Computed values

Formula	Space group	Method	Remark	Enthalpy of formation [eV per atom]
Sr3Pt3Al	No. 63	r²SCAN	-	-0.92
KV2SbO8	No. 62	r²SCAN	-	-2.25
VCuZn6	No. 123	r²SCAN	-	-0.04
Mg2Cu2In	No. 127	r²SCAN	-	-0.10
C22H10F8	No. 14	r2SCAN+rVV10	-	-0.37
CuSc2NpO8	No. 12	r²SCAN	Its Cu is formally divalent, but has no moment here. Opposed spins weren't tried, and may lie lower and have a far wider gap, so this state and its values may be false	-2.65
Zr8Co2Ru	No. 12	r²SCAN	-	-0.17
Fe6RhIr	No. 123	r²SCAN	-	-0.15